DFT results

Calculations on monoclinic SiH3F in P21/c (+2.25% shear deformation between [001] and [010]) with r2SCAN+D4 (remark: doubtful) yield a harmonic mean of the directional hole effective masses of 2.455 mₑ.
With DFT-r2SCAN, we obtain for BaSr2AlO4F in I4/mcm (-2.4% biaxial strain in the (110) plane, other dimensions held) a harmonic mean of the directional hole effective masses of 1.797 mₑ, an energy relative to the unstrained structure of 14.16 meV per atom and a mean biaxial stress (tension positive) of -6.754 GPa.
With TASK, we obtain for SeOF2 in Pca21 (remark: doubtful) a harmonic mean of the directional hole effective masses of 1.966 mₑ.
Calculations on ScB2N3 in P63/m with r2SCAN+rVV10 yield a harmonic mean of the directional hole effective masses of 1.093 mₑ.
Calculations on monoclinic C6H4Br2O2S in Pc ((001)-plane biaxial strain: +2%, cell clamped out of plane) with r2SCAN+D3(BJ)-ATM yield a harmonic mean of the directional hole effective masses of 8.092 mₑ, an energy relative to the unstrained structure of 0.584 meV per atom and a mean biaxial stress (tension positive) of 0.325 GPa.
Calculations on tetragonal SrMoS4 in I41/amd ((001)-plane biaxial strain: +1.5%) with GLLB-SC yield a harmonic mean of the directional hole effective masses of 2.304 mₑ.
With DFT-r2SCAN, we obtain for rhombohedral KSbTe2 in R3m a harmonic mean of the directional hole effective masses of 0.815 mₑ, a Voigt–Reuss–Hill shear modulus of 15.97 GPa, a Hill-averaged Young's modulus of 40.39 GPa, an elastic stiffness constant C11 of 50.89 GPa and an elastic stiffness constant C12 of 18.16 GPa.
With DFT-PBEsol, we obtain for orthorhombic PbHg3SeTe3 in Pmm2 (remark: doubtful: two programs disagree under PBEsol) a harmonic mean of the directional hole effective masses of 1.909 mₑ.
With r2SCAN+D3(BJ)-ATM, we obtain for triclinic C12H12N2Te2 in P-1 (pressure: 6 GPa) (remark: doubtful: the cell isn't fully relaxed) a harmonic mean of the directional hole effective masses of 0.801 mₑ.
With GLLB-SC, we obtain for orthorhombic Si2CN4 in Aea2 (remark: doubtful) a harmonic mean of the directional hole effective masses of 2.112 mₑ.
With DFT-r2SCAN, we obtain for CsBrF2 in R-3m (remark: doubtful) a harmonic mean of the directional hole effective masses of 3.555 mₑ.
With WC, we obtain for tetragonal CuPN2 in I-42d (-0.8% [001] uniaxial strain) (remark: doubtful) a harmonic mean of the directional hole effective masses of 2.016 mₑ.
Calculations on C18H16O4S2 in P21/c (at 2 GPa) with r2SCAN+D3(BJ) (remark: doubtful: the cell isn't fully relaxed) yield a harmonic mean of the directional hole effective masses of 2.658 mₑ.
Calculations on Sc2S3 in Fddd (+2.4% biaxial strain in the (001) plane) with r2SCAN+D3(BJ) yield a harmonic mean of the directional hole effective masses of 0.444 mₑ, an energy relative to the unstrained structure of 9.769 meV per atom and a mean biaxial stress (tension positive) of 3.002 GPa.
With DFT-r2SCAN, we obtain for rhombohedral Rh4Sb4SeS3 in R3 ((0001)-plane biaxial strain: +1.5%) a harmonic mean of the directional hole effective masses of 0.400 mₑ, an energy relative to the unstrained structure of 6.285 meV per atom and a mean biaxial stress (tension positive) of 3.506 GPa.
With DFT-r2SCAN, we obtain for Cl in Cmce (at 1.5 GPa) (remark: doubtful) a harmonic mean of the directional hole effective masses of 5.078 mₑ.